Computed values

1. single S atom inserted into amorphous Ta2N, in one cell, at the most stable site, with nearby atoms Ta 2.38, Ta 2.39, Ta 2.41, Ta 2.47, Ta 2.53, Ta 2.62, Ta 2.93 Å away, without zero-point energy: r²SCAN (remark: not checked against measurements; a most stable site has a host atom moved to another place, and a lower one may have been missed; a learned potential made the glass) solution energy at the most stable site (per atom, from triplet S2 gas) -2.49 eV